At the HSE level, substitutional magnesium (Mg_Ge) in diamond-cubic germanium (in the q = -2 charge state) shows a d_Mg–Ge (4 nearest Ge) of 2.50 Å and a Mg–Ge bond-stretching force constant (4 nearest Ge neighbours) of 6.6 eV/Å².